α-gallium(III) nitride, complex formed by a substitutional Fe impurity at the Ga site and a Be interstitial, charge +2, spin 5/2, about Cs symmetry, nucleus: Ga with 4 N at 1.94 to 1.96 Å, 3.19 Å from the atom with the most spin, mean of 2 alike
functional: HSE06
remark: the isotropic part lacks core polarization
isotropic hf interaction constant a of ⁶⁹Ga: 6.38 MHz
anisotropic part (A∥ − a_iso)/2 of the ⁶⁹Ga hyperfine interaction: 1.11 MHz

β-gallium(III) oxide, complex formed by a substitutional Be impurity at the Ga site and a substitutional S impurity at the O site, charge 0, spin 1/2, on the Ga site with 4 O at a mean 1.84 Å and the O site with 3 Ga at a mean 1.91 Å, about Cs symmetry, nucleus: Ga with 5 O at 1.93 to 2.11 Å and 1 S at 2.32 Å, 2.32 Å from the atom with the most spin, mean of 2 alike
functional: DD-PBE0 on HSE06 geometries
remark: this charge is never the stable one; the isotropic part lacks core polarization
isotropic hf interaction constant a of ⁶⁹Ga: -50.8 MHz
anisotropic part (A∥ − a_iso)/2 of the ⁶⁹Ga hyperfine interaction: -0.84 MHz